wurtzite GaN alloyed with Zn and Zr at 16.7% and 16.7% of the cation sites, respectively, ε = -2% (biaxial), (0001) film, Ga32Zn8Zr8N48 SQS supercell, collective wurtzite-to-wurtzite inversion via the layered-hexagonal geometry by r2SCAN+rVV10 (remark: this method missed its lab check; real films switch at far lower fields) → ideal coercive field from the steepest point of the switching energy profile, forward 37.9 MV/cm, theoretical intrinsic coercivity from the steepest slope of the polarization-reversal path, backward 37.4 MV/cm